DFT results

When a neutral vacancy on the scandium sublattice in Rh9Sc2Ta (space group P4/mmm) (48-atom cell) is calculated with DFT-r2SCAN, the DOS within ~0.4 eV of E_F is 0.851 states/eV per atom.

We ran DFT-HSE06 on the (11-20) facet of CoLa2Si (space group R3m) (4.0 Å film) and found that its DOS within ~0.2 eV of E_F is 0.536 states/eV per atom.

When Al3As4Ga2Sb (space group Imm2) is calculated with DFT-HSE06, the calculated band gap is 1.51 eV.

When In3IrRh2 (space group Cmmm) is calculated with PET-OMat-S (machine-learned potential), the volume is 17.1 A^3/atom.

We ran OFR2 on Fe6Ga2N (space group P4/mmm) and found that its DOS within ~0.4 eV of E_F is 0.731 states/eV per atom, its spin polarization near E_F is -20.83 % and its largest on-site spin moment is 2.488 μB.

We ran EV93 on Ag2CoF6Pd (space group P-1) and found that its largest on-site spin moment is 2.723 μB.

We ran DFT-r2SCAN on a chlorine-for-carbon substitution in CIn2Ni6 (space group P4/mmm) (1 in 4) and found that its DOS within ~0.4 eV of E_F is 0.710 states/eV per atom.

We ran DFT-HSE06 on the (10-10) facet of CsI3V (space group P6_3/mmc) (20.7 Å film) (remark: not the ground state) and found that its IP is 5.09 eV.

We ran DFT-PBEsol on Ta substituting for Fe (next to 4 Fe and 4 Si) in Fe3Si (space group Fm-3m) (1 in 24) and found that its DOS within ~0.4 eV of E_F is 0.806 states/eV per atom, its spin polarization near E_F is 11.67 %, its cell spin magnetic moment is 36.29 μB and its largest on-site spin moment is 2.513 μB.

When neutral boron at an interstitial site in AsPt5Zn (space group P4/mmm) (28-atom cell, from the pure elements) is calculated with DFT-PBEsol, the E_f is 0.41 eV.

We ran TASK on a (110) film of Ba2AuP (about 8 Å thick (on the ordered crystal's own axes), with As for the outermost P) and found that its IP is 2.63 eV.

When an antimony-for-aluminum substitution in AlCo2Si2 (space group P-3m1) (1 in 6) is calculated with DFT-HSE06, the DOS within ~0.4 eV of E_F is 0.185 states/eV per atom.